Simulation summary

Crystal & Space group & Case & Theory & Result & experimental value \\
\hline
GaP & - & under biaxial strain of -1.5% in the (001) plane & rSCAN & average electron effective mass 0.31 m₀ & unstrained GaP (F-43m): electron mass = 0.35 m_e (298 K) \\
LiAg$_3$Cl$_4$ & Pm-3m, #221 & - & GGA-PBEsol & longitudinal wave velocity of the polycrystalline aggregate 3.626 km/s; polycrystalline transverse sound velocity 1.435 km/s; Debye temperature Θ$_D$ from the average sound velocity 179.2 K & - \\
NiRhAl$_2$ & P4/mmm, #123 & - & revPBE & atomic volume 13.0 Å³/atom & - \\
half-Heusler NbCoSb & - & - & GGA-PBEsol & stiffness matrix element C44 54.38 GPa; Poisson's ratio (Voigt–Reuss–Hill average) 0.331; longitudinal wave velocity of the polycrystalline aggregate 5.450 km/s; polycrystalline transverse sound velocity 2.737 km/s; Debye temperature Θ$_D$ from the average sound velocity 354.7 K & - \\